YAuBi2 (P4/mmm), point defect Vac_Bi[0], 32-atom supercell by vdW-DF-cx -> density of states N(E) averaged over approximately EF ± 0.4 eV 0.457 states/eV per atom
U3FePt2Ga3 (P-6) by r2SCAN (remark: doubtful) -> density of states N(E) averaged over approximately EF ± 0.4 eV 0.988 states/eV per atom, spin polarization near the Fermi level 52.59 %, maximum atom-resolved spin moment 2.320 μB, UPtGa–UFeGa mixing energy (P-62m endmembers as reference) -16.02 meV per atom
VMo7 (R-3m) by HISS -> density of states N(E) averaged over approximately EF ± 0.4 eV 0.378 states/eV per atom
RhNi2Al3 (P4/mmm) by r²SCAN+rVV10 -> density of states N(E) averaged over approximately EF ± 0.4 eV 0.400 states/eV per atom